Computed values

At the r²SCAN+rVV10 level, H2O adsorbed on fluorinated α-Al2O3(0001), with 15.3 bridging F per nm² (coverage 0.73 per nm², intact) shows a slab deformation energy of 0.02 eV, an adsorbate preparation energy of 0.00 eV, an adsorbate-surface interaction energy relative to the deformed fragments of -0.18 eV, a nonlocal dispersion contribution to the adsorption energy of -0.07 eV, a change in vibrational zero-point energy (ZPE) due to adsorption of 0.04 eV and a highest-frequency harmonic mode of the adsorbate of 3899 cm^-1.

At the r²SCAN+rVV10 level, ZrCl4 adsorbed on an α-cristobalite SiO2(101) slab carrying 4.9 F per nm² (molecularly adsorbed at 0.61 per nm²) shows a slab deformation energy of 0.04 eV, an adsorbate preparation energy of 0.12 eV, an adsorbate-surface interaction energy relative to the deformed fragments of -0.64 eV, a nonlocal dispersion contribution to the adsorption energy of -0.28 eV, a change in vibrational zero-point energy (ZPE) due to adsorption of 0.01 eV and a highest-frequency harmonic mode of the adsorbate of 416 cm^-1.

According to r²SCAN+rVV10, CHF3 on a (2×1)-O overlayer at threefold hollows on Mo(110), θ_O = 1/2 ML (molecularly adsorbed at 0.89 per nm²) has a slab deformation energy of 0.00 eV, an adsorbate preparation energy of 0.01 eV, an adsorbate-surface interaction energy relative to the deformed fragments of -0.38 eV, a nonlocal dispersion contribution to the adsorption energy of -0.21 eV, a change in vibrational zero-point energy (ZPE) due to adsorption of 0.01 eV and a highest-frequency harmonic mode of the adsorbate of 3136 cm^-1.

According to r²SCAN+rVV10, SiH3Cl adsorbed on bare NiAl(110) (coverage 1.08 per nm², intact) (remark: partly dissociated, with a bond stretched by over 18%; at best metastable, as a reacted form is lower in r2SCAN+rVV10) has a slab deformation energy of 0.48 eV, an adsorbate preparation energy of 2.18 eV, an adsorbate-surface interaction energy relative to the deformed fragments of -3.97 eV, a nonlocal dispersion contribution to the adsorption energy of -0.30 eV, a change in vibrational zero-point energy (ZPE) due to adsorption of -0.04 eV and a highest-frequency harmonic mode of the adsorbate of 2205 cm^-1.

At the r²SCAN+rVV10 level, CH3F(ads) on β-Si3N4(0001), surface termination 6.0 NH2/nm² + 6.0 NH/nm² (molecularly adsorbed at 0.67 per nm²) shows a slab deformation energy of 0.01 eV, an adsorbate preparation energy of 0.00 eV, an adsorbate-surface interaction energy relative to the deformed fragments of -0.30 eV, a nonlocal dispersion contribution to the adsorption energy of -0.13 eV, a change in vibrational zero-point energy (ZPE) due to adsorption of 0.03 eV and a highest-frequency harmonic mode of the adsorbate of 3142 cm^-1.

At the r²SCAN+rVV10 level, pyridine adsorbed on Si(111), with one Cl on each top Si atom (molecularly adsorbed at 0.87 per nm²) shows a slab deformation energy of 0.00 eV, an adsorbate preparation energy of 0.00 eV, an adsorbate-surface interaction energy relative to the deformed fragments of -0.31 eV and a nonlocal dispersion contribution to the adsorption energy of -0.22 eV.

At the r²SCAN+rVV10 level, CF2 on bare CoSi2(111) terminated by a Si-Co-Si trilayer (molecularly adsorbed at 0.91 per nm²) (remark: at best metastable, as a reacted form is lower in r2SCAN+rVV10) shows a slab deformation energy of 0.19 eV, an adsorbate preparation energy of 0.09 eV, an adsorbate-surface interaction energy relative to the deformed fragments of -2.80 eV, a nonlocal dispersion contribution to the adsorption energy of -0.20 eV, a change in vibrational zero-point energy (ZPE) due to adsorption of 0.07 eV and a highest-frequency harmonic mode of the adsorbate of 1063 cm^-1.

At the r²SCAN+rVV10 level, BuPO3H2 adsorbed on Ru(0001), with a full layer of H in fcc hollows (coverage 0.63 per nm², intact) shows a slab deformation energy of 0.06 eV, an adsorbate preparation energy of 0.04 eV, an adsorbate-surface interaction energy relative to the deformed fragments of -0.93 eV and a nonlocal dispersion contribution to the adsorption energy of -0.57 eV.

According to r²SCAN+rVV10, the BF3/Si0.5Ge0.5(100) adsorption system, clean p(2×2) substrate with buckled dimers (molecularly adsorbed at 0.82 per nm²) (remark: one random arrangement of the alloy; at best metastable, as a reacted form is lower in r2SCAN+rVV10) has a slab deformation energy of 0.01 eV, an adsorbate preparation energy of 0.02 eV, an adsorbate-surface interaction energy relative to the deformed fragments of -0.35 eV, a nonlocal dispersion contribution to the adsorption energy of -0.14 eV, a change in vibrational zero-point energy (ZPE) due to adsorption of 0.01 eV and a highest-frequency harmonic mode of the adsorbate of 1453 cm^-1.

According to r²SCAN+rVV10, OH adsorbed on hydroxylated hexagonal La2O3(0001), with 10.0 OH per nm² (molecularly adsorbed at 0.83 per nm²) (remark: one of several forms of this termination; the surface is metastable, as it has a lower form) has a slab deformation energy of 2.02 eV, an adsorbate preparation energy of 0.01 eV, an adsorbate-surface interaction energy relative to the deformed fragments of -3.94 eV, a nonlocal dispersion contribution to the adsorption energy of -0.13 eV, a change in vibrational zero-point energy (ZPE) due to adsorption of 0.10 eV and a highest-frequency harmonic mode of the adsorbate of 3865 cm^-1.

According to r²SCAN+rVV10, SiH4 on F/H-terminated AlN(10-10) (one F atop every surface Al, one H atop every surface N) (molecularly adsorbed at 1.08 per nm²) has a slab deformation energy of 0.00 eV, an adsorbate preparation energy of 0.00 eV, an adsorbate-surface interaction energy relative to the deformed fragments of -0.30 eV, a nonlocal dispersion contribution to the adsorption energy of -0.15 eV, a change in vibrational zero-point energy (ZPE) due to adsorption of 0.04 eV and a highest-frequency harmonic mode of the adsorbate of 2264 cm^-1.

At the r²SCAN+rVV10 level, HCl on the bare Ge(111) (2×2) adatom–rest-atom surface (molecularly adsorbed at 0.60 per nm²) shows a slab deformation energy of 0.02 eV, an adsorbate preparation energy of 0.03 eV, an adsorbate-surface interaction energy relative to the deformed fragments of -0.36 eV, a nonlocal dispersion contribution to the adsorption energy of -0.10 eV, a change in vibrational zero-point energy (ZPE) due to adsorption of 0.02 eV and a highest-frequency harmonic mode of the adsorbate of 2329 cm^-1.